Simulation summary

Ti3CuN (space group Cmcm); DFT-r2SCAN; theoretical band gap Eg: 0.0 eV
NaCoSeCl (space group P4/nmm); r²SCAN+rVV10; theoretical band gap Eg: 0.0 eV
TlAg2CuTe2 (space group C2/m); DFT-HSE06; theoretical band gap Eg: 0.5 eV
Na2Tl2SI2 (space group I4/mmm); DD-RSH-CAM with spin-orbit coupling; theoretical band gap Eg: 3.1 eV
Sr2CaSnS4 (space group P2/m); r²SCAN+rVV10; theoretical band gap Eg: 1.9 eV
Ba2SrUO6 (space group R-3); DFT-HSE06; theoretical band gap Eg: 4.2 eV
scheelite-type TlReO4; DD-r²SCANH with spin-orbit coupling; theoretical band gap Eg: 5.1 eV
DyCuF6 (space group I4/m); DFT-r2SCAN (remark: 4f levels left out); theoretical band gap Eg: 2.3 eV